crystal & symmetry & system & theory & remark & result \\
\hline
monoclinic HfO₂ (P21/c) & - & ε_xx = ε_yy = -1% referred to the polar phase's (111) plane, this phase's own lowest-energy orientation & r2SCAN+rVV10 & the monoclinic phase is strongly distorted & ECN of Hf 6.3; average length of bonds to Hf 2.112 angstrom; ECN of O 3.3; average length of bonds to O 2.116 angstrom \\
near-interfacial V_O in an amorphous HfO₂/SiO₂ bilayer, both layers amorphous & - & depth in a-HfO₂ = 1.2 Å, relative to interface 1 & TASK & one site in one model; a metastable level in HSE06; a nearby site is lower; a lower state of another sort isn't counted; a lower structure may be missing; the same calculation in HSE06 missed its lab check & (+2/+1) charge transition level above the VBM of amorphous HfO₂ 3.62 eV \\
Si substituting for Mo at the Σ9 (114)[1-10] symmetric tilt grain boundary in bcc Mo & - & Si at one atom per 0.21 nm² of GB, loading along the GB normal at 0 K, no Poisson relaxation, 36-site bicrystal cell, narrowest dimension 4.5 Å, GB separation 14 Å, strain from clean bicrystal length L_0, σ > 0 in tension & RPBE & - & normal stress at 0% strain 6.5 GPa; normal stress at 3% strain 13.8 GPa; normal stress at 6% strain 19.3 GPa; normal stress at 9% strain 22.9 GPa; normal stress at 10.5% strain 23.6 GPa \\
InGaZnO₄ in the amorphous state & - & Ga atom (bonded to 5 O; to 4 O without the defect; 2.45 Å from the defect) at interstitial H (charge -1; as a hydroxyl; nearest metals Ga at 2.4 Å, Ga at 2.6 Å, Zn at 2.9 Å, In at 2.9 Å and Zn at 3.0 Å) & DFT-r2SCAN & not checked against measurements; a learned potential made the glass; it may ionize in a larger cell; metals trap two of the electrons, and in HSE06 such forms are almost never as stable as charge +1; includes a lasting rearrangement of the glass; without the cell's charged background, about 0.2 eV higher per unit of positive charge; with the core hole its sign may differ & Ga 1s XPS binding energy shift (initial-state approximation) referenced to the mean of all Ga sites in the defect-free film 0.24 eV; initial-state chemical shift of the Ga 1s XPS binding energy from the same atom's defect-free value 0.09 eV \\
methylated amorphous SiO2 (a model of SiOCH), with 2.8 Si-CH3 and 1.4 OH per nm² & - & reaction OH* + pyrrole → NC4H4* + H2O, 1.45 nm² cell, gas at 10 Pa & transition-state theory on rev-vdW-DF2//r2SCAN+rVV10 & not checked against measurements; one patch of a glass that a learned potential made; the slab may have a lower form & Arrhenius activation energy for desorption of the gaseous product at 250 °C 0.22 eV; lg(k_des/s⁻¹) for gaseous product desorption, T = 250 °C 12.5 \\
AcBbA BcCaB → AcBbA CaAbC sliding pathway of bilayer α-In₂Se₃ with its four-coordinate sides face to face & - & biaxially strained by -1%, stacking written from the bottom layer up, anion sites capitalized & optB86b-vdW & the same calculation in r2SCAN+rVV10 missed its lab check; a layer's own planes slip at some shifts, so it may keep its form only by symmetry; sensitive to the choice of valence shells & Frenkel–Kontorova soliton width for a shear wall 3.49 nm \\
diamond cubic silicon & Fd-3m, cubic & fluorine at a substitutional site & r2SCAN with HSE06 band edges & - & ZPL position for electron capture by a center of charge +1 0.66 eV; relaxation energy for electron capture in charge state +1 0.13 eV; average vibrational quantum for electron capture by a centre of charge +1 46 meV; Huang–Rhys factor (lower bound) for electron capture in the +1 charge state 2.7; classical electron capture barrier ΔE_b (initial charge +1) 0.56 eV; emission FWHM at 300 K for electron capture in charge state +1 0.21 eV \\
β-Si₃N₄(0001) facet functionalized with F at 6.0/nm² and NH at 6.0/nm² & - & ligand transfer F* + HCl → Cl* + HF, which hands Cl to a top Si atom (originally bonded to 3 N and 1 F), 1.50 nm² slab cell & transition-state theory on rev-vdW-DF2//r2SCAN+rVV10 & r2SCAN+rVV10 missed its lab check on barriers & log10 of the reaction rate per free site (s⁻¹) from the gas at 1 Torr and 150 °C -19.3; log10 of the reaction rate per free site (s⁻¹) from the gas at 1 Torr and 250 °C -15.1; log10 of the reaction rate per free site (s⁻¹) from the gas at 1 Torr and 350 °C -12.3; log10 of the first-order rate constant in s⁻¹ for reaction of the adsorbed reactant at 150 °C -12.2; log10 of the first-order rate constant in s⁻¹ for reaction of the adsorbed reactant at 250 °C -7.7; log10 of the first-order rate constant in s⁻¹ for reaction of the adsorbed reactant at 350 °C -4.6 \\